First-principles data

[DFT (r2SCAN)] amorphous In-Zn-O with In:Zn = 1:1, O atom (bonded to 3 In at 2.11 to 2.22 Å), no defects, quench #4 (remark: such values missed their lab check; a learned potential made the glass): ¹⁷O quadrupolar coupling constant C_Q = 3.05 MHz, asymmetry η_Q of the quadrupole coupling tensor = 0.79
[LAK on r²SCAN geometries] a-InGaZnO4 (cooling rate 270 K/ps), O atom (bonded to 3 Ga; 3.93 Å from the defect) at interstitial H (charge +1; as a hydroxyl; nearest metals Ga at 2.3 Å, Ga at 2.5 Å, In at 3.2 Å, Ga at 3.4 Å and In at 3.5 Å) (remark: such values missed their lab check; a learned potential made the glass; includes a lasting rearrangement of the glass): ¹⁷O quadrupolar coupling constant C_Q = 5.97 MHz
[LAK on r²SCAN geometries] amorphous In-Zn-O with In:Zn = 2:1, O atom (bonded to 3 In and 1 Zn; 2.75 Å from the defect) at interstitial H (charge +1; as a hydroxyl; nearest metals Zn at 2.4 Å, In at 2.7 Å, In at 2.7 Å, Zn at 2.8 Å and In at 2.9 Å) (remark: such values missed their lab check; a learned potential made the glass; includes a lasting rearrangement of the glass; the sign means little, as η is near 1): ¹⁷O quadrupolar coupling constant C_Q = 2.71 MHz
[HSE06 on r²SCAN geometries] amorphous In-Ga-Zn-O (In:Ga:Zn = 2:1:1), O atom (bonded to 1 In, 1 Ga and 1 Zn; 3.36 Å from the defect) at an O vacancy holding one H (charge -1; as H on metal; the missing O was bonded to 2 In and 2 Zn; nearest metals Zn at 1.5 Å, Zn at 2.1 Å, In at 2.5 Å, In at 2.5 Å and In at 2.9 Å) (remark: such values missed their lab check; a learned potential made the glass; it may ionize in a larger cell; metals trap two of the electrons, and in HSE06 such forms are almost never as stable as charge +1; includes a lasting rearrangement of the glass): ¹⁷O quadrupolar coupling constant C_Q = 3.71 MHz
[HSE06 on r²SCAN geometries] amorphous In-Ga-Zn-O (In:Ga:Zn = 1:4:1), O atom (bonded to 1 In and 3 Ga at 1.94 to 2.28 Å), no defects, quench #2 (remark: such values missed their lab check; a learned potential made the glass): ¹⁷O quadrupolar coupling constant C_Q = 1.62 MHz
[DFT (r2SCAN)] amorphous In-Ga-Zn-O (In:Ga:Zn = 2:3:1), O atom (bonded to 3 Ga; 2.63 Å from the defect) at an O vacancy holding one H (charge +1; as H on metal; the missing O was bonded to 1 In and 2 Ga; nearest metals Ga at 2.0 Å, In at 2.0 Å, Ga at 2.4 Å, Ga at 3.5 Å and Zn at 3.5 Å) (remark: such values missed their lab check; a learned potential made the glass): ¹⁷O quadrupolar coupling constant C_Q = 5.54 MHz, asymmetry η_Q of the quadrupole coupling tensor = 0.38
[HSE06 on r²SCAN geometries] amorphous Ga-Zn-O with Ga:Zn = 5:1, O atom (bonded to 1 Ga and 3 Zn; 3.66 Å from the defect) at interstitial H (charge +1; as a hydroxyl; nearest metals Ga at 2.5 Å, Zn at 2.6 Å, Ga at 2.8 Å, Ga at 3.4 Å and Zn at 3.5 Å) (remark: such values missed their lab check; a learned potential made the glass; includes a lasting rearrangement of the glass): ¹⁷O quadrupolar coupling constant C_Q = 3.91 MHz
[DFT (r2SCAN)] amorphous In-Ga-Zn oxide (In:Ga:Zn = 1:1:4), O atom (bonded to 4 Zn; 2.90 Å from the defect) at an O vacancy holding one H (charge -1; as H on metal; the missing O was bonded to 4 Zn; nearest metals Zn at 1.9 Å, Zn at 2.1 Å, Zn at 2.1 Å, Zn at 2.8 Å and Zn at 3.0 Å) (remark: such values missed their lab check; a learned potential made the glass; it may ionize in a larger cell; metals trap two of the electrons, and in HSE06 such forms are almost never as stable as charge +1): ¹⁷O quadrupolar coupling constant C_Q = 0.64 MHz, asymmetry η_Q of the quadrupole coupling tensor = 0.40
[r²SCAN with semicore states] amorphous In-Ga-Zn-O (In:Ga:Zn = 1:3:2), O atom (bonded to 2 Ga and 2 Zn at 1.88 to 2.24 Å), no defects, quench #1 (remark: such values missed their lab check; a learned potential made the glass): ¹⁷O quadrupolar coupling constant C_Q = 3.68 MHz
[LAK on r²SCAN geometries] amorphous In-Ga-O with In:Ga = 2:1, O atom (bonded to 2 In and 1 Ga; 3.17 Å from the defect) at an O vacancy holding one H (charge -1; as H on metal; the missing O was bonded to 2 In and 1 Ga; nearest metals In at 1.4 Å, In at 1.9 Å, Ga at 2.2 Å, In at 3.4 Å and In at 3.4 Å) (remark: such values missed their lab check; a learned potential made the glass; metals trap two of the electrons, and in HSE06 such forms are almost never as stable as charge +1): ¹⁷O quadrupolar coupling constant C_Q = 4.18 MHz